Computed values

Crystal  Space group  System  Functional  Remark  Result
2H-aluminum nitride  -  vacancy–Be complex (V_Al–Be_Al), spin state with total moment 1 μB for defect charge -1 and 0 μB for defect charge -2  DD-r2SCAN  the spin is unsure; may be a broken-symmetry spin state; the pair isn't bound at some charges  mass-weighted displacement ΔQ between the charge states (-1/-2) 1.07 amu^½ Å; largest displacement of an atom between the charge states (-1/-2) 0.10 Å
a-SiO₂ surface at a coverage of 4.1 OH/nm²  -  band of the bend of OH bonded to Si (mixed with the Si-O stretch of OH bonded to Si; motion of the slab's own bonds; the higher in wavenumber of 2 such; one mode per cell) at the reacting site before the step O-H* + SiPh(OMe)3 → O-SiPh(OMe)2* + MeOH, supercell cross-section 1.5 nm²  r2SCAN+rVV10  such values missed their lab check in r2SCAN+rVV10; one small patch, and a learned potential made the glass; less sure, as it couples to atoms that were held  harmonic wavenumber 868 cm-1
rs-AlN with 41.7 cation% Er  -  fully relaxed, single Al₂₈Er₂₀N₄₈ SQS  r2SCAN+rVV10  -  effective coordination number of Al 4.5; mean bond length of Al 2.011 Å; effective coordination number of Er 5.6; mean bond length of Er 2.327 Å; effective coordination number of N 4.3; mean bond length of N 2.095 Å
tetragonal (P42/nmc) ZrO₂ co-doped with 6.25 at.% Sr and 6.25 at.% Mo (cation basis)  -  fully relaxed, single Zr₂₈Sr₂Mo₂O₆₄ SQS  r2SCAN+rVV10  -  effective coordination number of O 3.0; mean bond length of O 2.112 Å
reaction Rh(acac)3* → Rh(acac)2* + acac* on Rh(111) precovered with 3.8 NH per nm²  -  1.57 nm² cell, acac: acetylacetonate  harmonic transition-state theory on rev-vdW-DF2  this method missed its lab check on clean surfaces' barriers; only an estimate, as no saddle converged; may be too fast, as any rise to the separated fragments isn't counted  log10 of the forward rate constant in s⁻¹ (200 °C) 0.3; log10 of the forward rate constant in s⁻¹ (300 °C) 2.6; log10 of the forward rate constant in s⁻¹ (400 °C) 4.2
β-Si3N4(0001) with 6.0 NH2 and 6.0 NH per nm²  -  reaction N-AlEt2* + NH3 → N-AlEt(NH2)* + C2H6 (co-reactant's ligand exchange; following N-H* + AlEt3 → N-AlEt2* + C2H6; the grafted Al is bonded to one N and two NH2 of the surface), 1.50 nm² cell  transition-state theory on r2SCAN+rVV10  this method missed its lab check on barriers; a higher saddle may lie on the way; a lower path may exist  log10 of the rate constant of crossing the barrier in s⁻¹ (from the adsorbed state, 300 °C) -2.7; log10 of the rate constant of crossing the barrier in s⁻¹ (from the adsorbed state, 400 °C) -0.5
gas-phase reaction AlCl₃ + N₂H₄ → Al(NH₂NH)Cl₂ + HCl  -  -  collision-limit rate theory on CCSD(T)//ωB97X-D3(BJ)  the same calculation in ωB97M-V missed its lab check on rates; no saddle was found, and the real rate may be far lower; the pair may be trapped as a complex; a second search found a slower path, over a saddle  log10 of an upper bound on the rate constant in cm³ molecule⁻¹ s⁻¹ (100 °C, high-pressure limit) -15.2; log10 of an upper bound on the rate constant in cm³ molecule⁻¹ s⁻¹ (200 °C, high-pressure limit) -14.0; log10 of an upper bound on the rate constant in cm³ molecule⁻¹ s⁻¹ (300 °C, high-pressure limit) -13.2; log10 of an upper bound on the rate constant in cm³ molecule⁻¹ s⁻¹ (400 °C, high-pressure limit) -12.6
gaseous HfCp(NMe2)2⁺  -  singlet, cation of: (cyclopentadienyl)bis(dimethylamido)hafnium  ωB97X-D3(BJ)  -  Hirshfeld charge on the Hf atom 0.81 e; Hirshfeld charge on the cyclopentadienyl ligand 0.17 e; least positive Hirshfeld charge on one dimethylamido ligand -0.03 e; most positive Hirshfeld charge on one dimethylamido ligand 0.05 e
diffusion of the Si vacancy along the coincidence interface of tetragonal MoSi2(110) with N-terminated TiN(111)  -  domain-matched at 4:9 surface unit cells, 0.1° twist, TiN carrying strains of 0.9% and 0.6%  RPBE  the same calculation in r2SCAN missed its lab check; an idealized interface  migration barrier (along [-111]) 1.06 eV; migration barrier (in the plane, perpendicular to [-111]) 1.06 eV; migration barrier in the easiest direction minus the bulk's 0.53 eV; migration barrier in the easiest direction minus the bulk's, plus the segregation energy -1.00 eV
an intermediate of the gas-phase ligand exchange VOCl3 + BH3 → VH(O)Cl2 + BH2Cl  -  singlet, with both the old and the new bonds  ωB97X-D3(BJ)  -  B-Cl distance (bond that the reaction forms) 1.90 Å; B-Cl Mayer bond order (bond that the reaction forms) 0.77
In-Ga-Zn oxide (amorphous, 2:2:1 metal atomic ratio)  -  Ga atom (bonded to 4 O; 3.11 Å from the defect) at interstitial H (charge -1; as H on metal; nearest metals Zn at 1.8 Å, In at 1.8 Å, Ga at 2.5 Å, Ga at 3.1 Å and In at 3.2 Å)  LAK on r2SCAN geometries  such values missed their lab check; a learned potential made the glass; usually not the lowest form at this charge  quadrupole coupling C_Q of ⁷¹Ga 27.0 MHz
TiNiGe  Pnma, #62  relaxed using the r2SCAN functional, b the shortest axis and c the longest  r2SCAN+SOC  -  ballistic conductance per area (across the (001) plane) 0.0560 ×10¹⁵ S/m²; ballistic conductance per area (across the (100) plane) 0.0429 ×10¹⁵ S/m²; ballistic conductance per area (across the (010) plane) 0.0765 ×10¹⁵ S/m²; ballistic conductance per area (across the (110) plane) 0.0715 ×10¹⁵ S/m²; ballistic conductance per area (across the (101) plane) 0.0509 ×10¹⁵ S/m²; ballistic conductance per area (across the (011) plane) 0.0734 ×10¹⁵ S/m²
In-Ga-Zn oxide (amorphous, 4:1:1 metal atomic ratio)  -  O atom (neighbours Ga at 1.86 Å (which has 4 O), Ga at 1.90 Å (4 O), In at 2.19 Å (5 O); 2.61 Å from the defect) at interstitial H (charge -1; as H on metal; nearest metals Zn at 1.7 Å, Ga at 1.7 Å, Zn at 2.3 Å, Zn at 2.7 Å and Ga at 3.1 Å)  r2SCAN ΔSCF  not checked against measurements; a learned potential made the glass; usually not the lowest form at this charge; without the cell's charged background, about 0.2 eV higher per unit of positive charge  core-level O 1s binding-energy shift (relative to its element's mean in the defect-free film) 0.32 eV
V_N defect in the interface region of Al₂O₃ on Al₀.₂₅Ga₀.₇₅N(0001)  -  1.5 Å into the Al0.25Ga0.75N from interface 1, the Ga face, (0001), of Al0.25Ga0.75N against Al2O3, at a site bonded to 1 Al + 3 Ga, Fermi level at the VBM of Al0.25Ga0.75N, against N2 molecules  HSE06  one site in one model; the defect moves or rebonds away from this site; not checked against measurements  formation energy (charge +1) 0.30 eV
anatase titanium dioxide  I4₁/amd, #141  H–vacancy complex (Hᵢ–V_Ti), charge -3, C1 symmetry, local vibrational mode: the 2nd highest of 2, a bend or wag of H across its bond to O  r²SCAN  -  isotope shift of the harmonic wavenumber (¹⁸O in place of ¹⁶O at an O 0.99 Å from the defect's H) -3.8 cm-1
H atom transfer from adsorbed HCO to the Al-terminated RuAl(100) surface, leaving CO*  -  -  optB88-vdW//rev-vdW-DF2  not checked against measurements  reaction energy (each species adsorbed separately) 0.50 eV
[Co(C₂H₄N₄)(H₂O)₅]²⁺ in aqueous solution  -  octahedral, quartet, ligand bound by 1 ring N, protonated at ring N; ligand, in any protonation state: 3-amino-1,2,4-triazole  ωB97M-V/SMD//B3LYP-D4 with no outer waters  -  Wiberg bond order from Co to the ligand's ring N 0.23; lowest Wiberg bond order from Co to water 0.14; highest Wiberg bond order from Co to water 0.16
zincblende SiGe  -  O–H complex (Oᵢ–Hᵢ), an ordered alloy, charge -1, Cs symmetry, local vibrational mode: the highest of 8, mainly a stretch of Si-H  PBEsol at r2SCAN's lattice  rough, as the stretch pulls hard on its neighbours  harmonic wavenumber (64-site cell, one k-point) 1342 cm-1
interstitial H near the Si₄O₅N₂/Si(001) interface  -  depth 2.4 Å in Si (interface 1), bonded to 2 Si in charge state +1 and to 1 Si in charge state -1  HSE06  one site in one model; this method missed its lab check  isotropic Si-29 hyperfine coupling of the atom with the most spin (charge state 0) -165.4 MHz
oxidative attack of H₂O₂ on the Si–Ge bond of the SiH(GeH₃)(OH)–GeH₃ cluster model of SiGe in water  -  reactants plus 3 explicit H2O, etchant conc. 1 M, multistep oxidative route  LC-ωPBE-D3(BJ)/SMD//B3LYP-D4  this method missed its lab check  Gibbs energy of the reactant complex relative to the separated reactants (25 °C) 25.4 kJ/mol; Gibbs energy of the first intermediate relative to the separated reactants (adduct, 25 °C) 81.7 kJ/mol; Gibbs energy of the second intermediate relative to the separated reactants (adduct, 25 °C) 39.6 kJ/mol; Gibbs energy of the third transition state relative to the separated reactants (Ge-O forms, Si-Ge breaks, O-O breaks and H transfer, 25 °C) 109.6 kJ/mol; Gibbs energy of the product complex relative to the separated reactants (25 °C) -430.1 kJ/mol
the third transition state in the aqueous cleavage of the Si-O bond of Si(OSi(OH)3)F2-OSi(OH)3 (a cluster model of SiO2) by water  -  3 further explicit waters, in pure water, associative path; at this point: Si-O breaks and H transfer  ωB97M-V/SMD//B3LYP-D4  -  Si-O Wiberg bond order (bond to the leaving group) 0.37; intrinsic atomic orbital charge on the central Si 1.99 e; intrinsic atomic orbital charge on the leaving O -0.92 e
Ge(111), with one H on each top Ge atom  -  etch step (*Ge)SiH2F + H2O(g) → *GeH + SiH2F(OH)(g) (H2O breaking the last Si-Ge back bond), 1.25 nm² cell  HSE06-D3(BJ)//r2SCAN+rVV10  r2SCAN+rVV10 missed its lab check on barriers  activation barrier (from the adsorbed state) 1.09 eV; transition-state energy (relative to the separated reactants) 0.83 eV; reverse barrier (from the adsorbed products) 1.63 eV; overall barrier (largest rise from any state to a later one, desorption included) 1.09 eV
isolated system of one neutral antimony atom and one neutral iridium atom  -  lowest electronic state found, head-on collision, vs. center-of-mass energy  scalar-relativistic CCSD(T)  not checked against measurements; lacks spin-orbit coupling, which matters here  distance of closest approach (at 1 eV) 1.895 Å; distance of closest approach (at 3 eV) 1.836 Å; distance of closest approach (at 10 eV) 1.700 Å; distance of closest approach (at 30 eV) 1.516 Å; distance of closest approach (at 100 eV) 1.262 Å; distance of closest approach (at 300 eV) 1.011 Å
gas-phase dissociative electron attachment e⁻ + Ti(NEtMe) → Ti + NEtMe⁻  -  -  r2SCAN-D4//ωB97X-D3(BJ)  not checked against measurements; a ground state's spin is unsure  thermochemical threshold energy at 0 K 2.96 eV